Calculated properties

We ran DFT (r2SCAN) on an O atom (bonded to 2 Ga and 1 Zn; 3.99 Å from the defect) at interstitial H (charge -1; as H on metal; nearest metals Zn at 1.6 Å, Ga at 1.8 Å, Ga at 2.9 Å, Zn at 3.1 Å and Zn at 3.2 Å) in amorphous Ga-Zn-O with Ga:Zn = 2:1 (remark: not checked against measurements; a learned potential made the glass; usually not the lowest form at this charge; without the cell's charged background, about 0.2 eV higher per unit of positive charge; with the core hole its sign may differ) and found that its initial-state contribution to the O 1s binding energy shift from the average over O atoms in the defect-free film is -0.69 eV and its ΔE_B(O 1s, initial state) with respect to the same site in the defect-free cell is -0.12 eV.
When Ag replacing C in ZrC (zirconium carbide) (space group Fm-3m) (element-rich limits at μ_i = μ_i(pure element) or where a vacancy formation energy reaches zero, other compounds neglected) is calculated with DFT (r2SCAN) (remark: not checked against measurements), the solution energy of Ag under Zr-rich conditions, relative to bulk Ag is 3.36 eV and the solution energy of Ag under C-rich conditions, relative to bulk Ag is 4.50 eV.
When the aqueous cleavage of the Si-C bond of SiH-CH2 at a corner of the cage Si4(CH2)6, whose other corners bear H (a cluster model of SiC) by HF (dissociative alternative pathway (not the lowest found), 3 added explicit waters, etchant concentration 1 M) is calculated with ωB97M-V/C-PCM//B3LYP-D4 (remark: this method missed its lab check), the activation free energy at 25 °C (largest rise from the reactants or any earlier minimum) is 204.1 kJ/mol.
We ran transition-state theory on rev-vdW-DF2//r²SCAN+rVV10 on the reaction BCl* → B* + Cl* (decomposition of an adsorbed fragment; the group's Cl moves to a surface Ge atom that is two bonds from its site) bridging the two atoms of one dimer (Ge and Ge) on otherwise clean Si(001)-2×1, with its top layer of Ge (2.36 nm² cell) (remark: r2SCAN+rVV10 missed its lab check on barriers; a state with two lone dangling bonds may have a lower, spin-polarized form; the reference surface isn't in its lowest form) and found that its log₁₀[k(400 °C)/s⁻¹] for the barrier-crossing step is 1.9, its log₁₀[k(600 °C)/s⁻¹] for the barrier-crossing step is 4.2, its log₁₀[k(800 °C)/s⁻¹] for the barrier-crossing step is 5.7 and its log₁₀[k(1000 °C)/s⁻¹] for the barrier-crossing step is 6.7.
When Zn- and Mo-codoped o-ZrO2 (Pca2₁), Zn at 3.12% and Mo at 3.12% of the cation sublattice (zero stress, single Zr30ZnMoO64 SQS cell, homogeneous polarization switching with polar and spacer layers interchanged) is calculated with DFT (r2SCAN) (remark: the same calculation in r2SCAN+rVV10 missed its lab check; another path to the same state is lower; real films switch at far lower fields), the forward intrinsic coercive field (maximum-slope estimate from the switching path) is 9.6 MV/cm and the intrinsic coercive field from max. dE/dP along the path, backward switching is 9.1 MV/cm.
When Ir replacing Ge in ordered GeSe0.25S0.75 (space group P-1) (ordered alloy, 2i site coordinated by 2 S and 1 Se, mean distance 2.48 Å) is calculated with r²SCAN+rVV10, the closest iridium–sulfur distance, charge state +1 is 2.37 Å, the displacement of Ir from the lattice site in charge state +1 is 0.91 Å, the closest iridium–sulfur distance, charge state 0 is 2.35 Å, the displacement of Ir from the lattice site in charge state 0 is 0.90 Å, the closest iridium–sulfur distance, charge state -1 is 2.34 Å and the displacement of Ir from the lattice site in charge state -1 is 0.92 Å.
When Si2H6(ads) → SiH3SiH2(ads) + H(ads) over EtCp-precovered (1.9 per nm²) Co/Si-terminated CoSi(100) (in-plane cell area 1.56 nm²) is calculated with harmonic transition-state theory on optB88-vdW//rev-vdW-DF2 (remark: the same calculation in rev-vdW-DF2 missed its lab check on clean surfaces' barriers), the log10 of the reverse rate constant in s⁻¹ at 300 °C, per site at unit coverages is 8.0 and the log10 γ (reaction probability per gas-phase collision with the surface, no blocking by the layer, 300 °C) is 0.0.
When a Sb atom (in C10H28GeO2SbSi2; bonded to 2 Si and Ge) of the adsorbed product of the step O-Ge(OEt)3* + Sb(SiMe3)3 → O-Ge(OEt)2(Sb(SiMe3)2)* + SiMe3(OEt) (earlier: Ge(OEt)4 binds at O-H and loses OEt as EtOH) on α-cristobalite SiO2(101) with 4.9 single silanols per nm² (coverage 0.61 per nm²) is calculated with HSE06 ΔSCF on r²SCAN+rVV10 geometries (remark: its lab check passed, but had no case like this; its calibration, in a metal, may not carry over; the product may have lower forms; less sure, as electrons probably drifted into a level that the hole pulls down), the BE(Sb 3d5/2) relative to E_vac of the surface prior to adsorption (single-line experimental calibration) is 534.07 eV.
When the ligand transfer F* + HCl → Cl* + HF, which hands Cl to a top Sc atom (originally bonded to 5 F) on ScF3(100) at its fivefold site (1.62 nm² cell) is calculated with r²SCAN+rVV10 (remark: not checked against measurements), the energy of the lowest-energy bound state located relative to the separated reactants is -1.36 eV and the ΔE_r from the lowest-energy bound state found to the separated products is 1.40 eV.
We ran DFT (r2SCAN) on Sn migration by the interstitial mechanism in TaN (space group P-6m2) (remark: not checked against measurements; a lower path may be missing) and found that its migration energy in the (001) plane is 4.48 eV, its upper bound on the barrier to 3D long-range migration, E_m is 4.99 eV, its solution energy at the highest saddle point, relative to bulk Sn is 19.54 eV and its activation energy for migration as a true interstitial, with no stop on a host atom's site is 2.82 eV.
When a P interstitial in RuO2 (ruthenium dioxide) (space group P4_2/mnm) (p(P2) = 1 bar, compound formation neglected) is calculated with DFT (r2SCAN) (remark: not checked against measurements; run without spin, though r2SCAN would give the crystal moments; beyond the dilute limit, so only a formal value), the log₁₀ solubility of P (P/host atomic ratio) at 100 °C is 8.8, the log₁₀ solubility of P (P/host atomic ratio) at 400 °C is 2.5 and the log₁₀ solubility of P (P/host atomic ratio) at 800 °C is -0.4.
When an Ar interstitial in magnesium aluminate spinel is calculated with DFT (r2SCAN), the Q_Bader(Ar), q = +2 is -0.09 e, the Q_Bader(Ar), q = +1 is -0.09 e and the Q_Bader(Ar), q = 0 is -0.10 e.
We ran G0W0@ωB97X-D3(BJ)//ωB97X-D3(BJ) on gaseous InBr3(NCMe) (name: (acetonitrile)tribromoindium) (remark: not checked against measurements) and found that its ionisation energy of occupied level 14, counted from the highest, degenerate levels grouped is 26.6 eV and its ionisation energy of occupied level 15, counted from the highest, degenerate levels grouped is 30.7 eV.
When the band of the O-H stretch of OH bonded to Ga (one mode per cell) at the reacting site before the step O-H* + TiCl4 → O-TiCl3* + HCl on amorphous InGaZnO4 surface carrying 6.9 × 10¹⁴ OH/cm² (in-plane cell area of 1.2 nm²) is calculated with rev-vdW-DF2 (remark: such values missed their lab check in r2SCAN+rVV10; one small patch, and a learned potential made the glass), the vibrational frequency in the harmonic approximation is 3670 cm⁻¹.
When vacancy-mediated Rh diffusion in Ti3SiC2 (titanium silicon carbide) (space group P6_3/mmc) (substitutional on the Si site, paired with V_Si) is calculated with optB86b-vdW on r²SCAN geometries (remark: the same calculation in r2SCAN missed its lab check; a lower path may be missing), the diffusion activation energy at constant vacancy concentration is 0.77 eV.
When W replacing Al in ordered AlSb0.5As0.5 (space group P-4m2) (alloy with an ordered atomic arrangement) is calculated with r²SCAN+rVV10 (remark: the spin is unsure), the number of unpaired electrons in the +1 charge state is 2, the number of unpaired electrons in the 0 charge state is 3, the m_loc(W), q = +1, PAW-sphere projection is 1.70 μ_B and the m_loc(W), q = 0, PAW-sphere projection is 2.26 μ_B.
We ran rev-vdW-DF2 with HSE06 band edges on Pd replacing Sc in ordered Sc0.125Al0.875N (space group Cm) (atomically ordered alloy, each species in equilibrium with its pure elemental phase) (remark: not checked against measurements) and found that its formation energy for E_F in the middle of the band gap is 7.09 eV and its equilibrium charge state for a mid-gap Fermi level is 0.00 e.
We ran ωB97M-V//r²SCAN+rVV10 on pyridine adsorbed on Ge(110), with one H on each top Ge atom (coverage 0.74 per nm², intact) (remark: not checked against measurements) and found that its adsorption energy, negative when adsorption is favourable is -0.43 eV.
We ran LAK on r²SCAN geometries on a Zn atom (bonded to 4 O; 2.02 Å from the defect) at an O vacancy (charge +2; the missing O was bonded to 1 In and 2 Zn; nearest metals Zn at 2.0 Å, Zn at 2.4 Å, In at 2.7 Å, Ga at 3.1 Å and Ga at 3.5 Å) in amorphous In-Ga-Zn oxide (In:Ga:Zn = 1:1:2) (remark: such values missed their lab check; a learned potential made the glass) and found that its ⁶⁷Zn quadrupole coupling constant (C_Q) is 22.4 MHz.
We ran transition-state theory on PBEsol with r²SCAN+rVV10's prefactor on a single Mo adatom on 1.5% biaxially tensile-strained Al(111) (remark: not checked against measurements; functionals disagree on its spin; the prefactor is assumed, and may be tenfold off) and found that its atomic exchange rate per path, adatom with surface atom, at 25 °C is 2.7e+10 s⁻¹ and its atomic exchange rate per path, adatom with surface atom, at 100 °C is 7.1e+10 s⁻¹.
When the reaction Ge-Se + HBr → Ge-Br + H-Se of one molecule with one Ge-Se bond in glassy GeSe2 (average of 3 typical bonds) is calculated with PBE0-D3(BJ) on r²SCAN+rVV10 geometries (remark: the same calculation in r2SCAN+rVV10 missed its lab check on reaction energies; a learned potential made the glass; at some sites the attacked bond doesn't fully break), the ΔE_rxn (vs. free molecule + empty glass, negative = favourable) is 0.25 eV.
When Rh in place of one Zr atom 4.3 Å below the Si-terminated ZrSi2(021) surface (axes c < a < b) is calculated with r²SCAN+rVV10 on rescaled rev-vdW-DF2 geometries (remark: the same calculation in rev-vdW-DF2 missed its lab check on pure metals), the substitution energy of Rh for Zr relative to bulk Rh and bulk Zr is 2.81 eV and the segregation energy relative to the equivalent site 4.6 Å below the surface (negative if this site is favored) is 0.17 eV.
We ran LAK on r²SCAN geometries on an O atom (bonded to 2 Ga; 3.36 Å from the defect) at an O vacancy (charge +2; the missing O was bonded to 3 Ga; nearest metals Ga at 2.3 Å, Ga at 2.3 Å, Ga at 2.5 Å, Ga at 3.1 Å and Ga at 3.1 Å) in amorphous Ga2O3 (remark: such values missed their lab check; a learned potential made the glass) and found that its ¹⁷O quadrupolar coupling constant C_Q is 5.60 MHz.
When C on Mg's site in MgZnSe2 (space group P-4m2) (an ordered alloy) is calculated with r²SCAN+rVV10 with HSE06 band edges (remark: the host's gap may be too narrow), the (-/2-) CTL above the VBM is 2.54 eV and the (-/2-) CTL below the CBM is 0.41 eV.
When the gas-phase reaction [Ga(CF3)3]2 → 2 Ga(CF3)3 is calculated with a collision-limit estimate on ωB97M-V//PBE0-D3(BJ) (remark: not checked against measurements), the log₁₀ of the upper-bound high-pressure-limit rate coefficient in s⁻¹ at 200 °C is 9.5, the log₁₀ of the upper-bound high-pressure-limit rate coefficient in s⁻¹ at 300 °C is 11.2 and the log₁₀ of the upper-bound high-pressure-limit rate coefficient in s⁻¹ at 400 °C is 12.4.
We ran hybrid DFT (HSE06) on the complex formed by F replacing O and C replacing O in c-indium oxide (charge 0, spin 1/2, about C1 symmetry, nucleus: In with 5 O at 2.15 to 2.33 Å and 1 C at 2.21 Å, 2.21 Å from the atom with the most spin) (remark: this charge is never the stable one; the isotropic part lacks core polarization) and found that its isotropic part of the ¹¹⁵In hyperfine interaction is 15.2 MHz and its axial component of the ¹¹⁵In hyperfine tensor, (A∥ − a_iso)/2 is 15.6 MHz.
We ran harmonic transition-state theory on r²SCAN+rVV10//rev-vdW-DF2 on CH3NCH* → CH3N* + CH* on aluminum-terminated D0₂₃-phase ZrAl3(110) (remark: the same calculation in rev-vdW-DF2 missed its lab check on barriers) and found that its log10 k_fwd (s⁻¹) at 200 °C is 3.6, its log10 k_fwd (s⁻¹) at 300 °C is 5.2, its log10 k_fwd (s⁻¹) at 400 °C is 6.3 and its log10 of the reverse rate constant in s⁻¹ at 300 °C, per site at unit coverages is -2.8.
We ran r²SCAN ΔSCF on r²SCAN+rVV10 geometries on a surface O atom (bonded to 2 Zr, and to Al of the adsorbate; 0.2 Å below the adsorbate-free surface's top heavy atom) beside the adsorbed product of the step O-H* + AlCl3 → O-AlCl2* + HCl on hydroxylated m-ZrO2(001) slab with 7.5 bridge-bonded OH per nm² of surface (θ = 0.93 nm⁻²) (remark: its lab check passed, but had no case like this; the product may have lower forms) and found that its BE(O 1s) relative to E_vac of the surface prior to adsorption (single-line experimental calibration) is 535.52 eV, its O 1s core-level shift with respect to the substrate line is 0.49 eV, its initial-state contribution to the O 1s core-level shift relative to the substrate peak is 0.03 eV and its O 1s final-state shift vs. the substrate line is 0.46 eV.
We ran ωB97M-V/C-PCM//B3LYP-D4 with no outer waters and a literature proton hydration energy on the acid dissociation [LaCl2(H2O)7]⁺ ⇌ [LaCl2(OH)(H2O)4] + 2 H2O + H⁺ in water (remark: the same calculation in ωB97M-V/SMD missed its lab check) and found that its pKa value at 25 °C is 10.9.
When a shorted capacitor of polar (Pca21) Hf0.5Zr0.5O2 (001) between N-ended TiN(111) electrodes (8 cation planes thick, ordered alloy, rock-salt TiN strained to fit the film, abrupt single-domain model, polarization counted from cubic fluorite, with 1 O added for each outermost cation at its top interface, polarized away from the top interface, at the interface that the polarization points toward) is calculated with r²SCAN+rVV10 (remark: not checked against measurements; an electrode reconstructed; the film reconstructed here), the surface density of contacts between the film's Zr and the electrode's N is 7.6 per nm², the smallest interatomic separation between film-side Zr and electrode-side N is 2.32 Å, the interatomic distance averaged over Zr(film)···N(electrode) contacts is 2.65 Å, the surface density of contacts between the film's Zr and the electrode's Ti is 11.4 per nm², the smallest interatomic separation between film-side Zr and electrode-side Ti is 3.12 Å and the interatomic distance averaged over Zr(film)···Ti(electrode) contacts is 3.55 Å.
When a C atom (in a molecule with no bond to the surface; bonded to 2 H, N and C; one of 2 alike) of intact adsorbed trimethyl(pyrrolidino)silane on Ru(0001) with 1 ML of H in fcc sites (θ = 0.99 nm⁻²) is calculated with r²SCAN ΔSCF on r²SCAN+rVV10 geometries (remark: not checked against measurements; the hole is probably overscreened in this small cell), the core-level C 1s binding-energy shift (relative to C bonded to 2 H, N and C in gaseous SiMe3(NC4H8), after adding the adsorbate-free surface's work function) is -1.03 eV and the final-state (screening) part of the C 1s shift (relative to C bonded to 2 H, N and C in gaseous SiMe3(NC4H8), after adding the adsorbate-free surface's work function) is -1.60 eV.
When the gas-phase oxidative addition Ir(C2H4)Cp + Cl2 → Ir(C2H4)CpCl2 is calculated with PBE0-D3(BJ) on a saddle from the learned potential OrbMol-v2 (remark: not checked against measurements; DFT didn't confirm this saddle), the saddle-point electronic energy on the singlet PES relative to the reactant asymptote is -143.0 kJ/mol.